DFT results

1. (110)-oriented Rb2KCoH6 surface [Fm-3m, #225], slab thickness = 8.8 Å: HSE06 ionization potential 4.50 eV
2. LiNbIrAl [F-43m, #216], neutral Ir-on-Al antisite (Ir_Al), 32 atoms per supercell: r2SCAN (remark: doubtful: the moment doesn't fit the electron count, so bands are partly filled on this k-mesh) net spin magnetization integrated over the cell 2.889 μ_B, maximum site-projected spin moment 1.046 μ_B
3. V3CrPt12 [Im-3m, #229]: PBEsol bulk modulus 272 GPa
4. In4AlP2Sb3 [Imm2, #44]: PET-OMat-S (machine-learned potential) lowest zone-center optical phonon frequency (negative if imaginary) 34.46 cm⁻¹
5. PdCuAl2 [P4/mmm, #123], neutral Cu vacancy (V_Cu), 32-atom cell, μi = μi(pure element): PET-OMAD-S (machine-learned potential) defect formation energy 0.49 eV
6. α-MoB2 [P6/mmm, #191], Zr-for-Mo substitution (Zr_Mo), on 1 of 18 sublattice sites: r²SCAN+D3(BJ)+SOC average DOS within approximately ±0.4 eV of the Fermi level 0.455 states/eV per atom
7. alpha′-Ag3In, Bi-for-In substitution (Bi_In), on 1 of 8 sublattice sites: r2SCAN (remark: doubtful) substitution energy 0.67 eV
8. ZrTiSe4, sheet: HSEsol electron affinity 5.31 eV
9. (100)-oriented InGa2Al3P6 surface [C2, #5], slab thickness = 11.7 Å: PBEsol surface energy per unit area 0.92 J m⁻²
10. TbNi2Ge2 [I4/mmm, #139]: PBEsol average DOS within approximately ±0.2 eV of the Fermi level 1.895 states/eV per atom, spin polarization near the Fermi level -66.42 %, maximum site-projected spin moment 5.912 μ_B
11. SrPdSi3 [I4mm, #107]: PBEsol average DOS within approximately ±0.2 eV of the Fermi level 0.324 states/eV per atom, Voigt–Reuss–Hill shear modulus 47.01 GPa, VRH-averaged elastic modulus E 121.5 GPa, second-order elastic constant C11 143.9 GPa, second-order elastic constant C12 65.05 GPa, second-order elastic constant C13 75.50 GPa
12. Ti3GaC [R-3m], Al substituting for Ga, 1 in 7: LDA average DOS within approximately ±0.4 eV of the Fermi level 0.691 states/eV per atom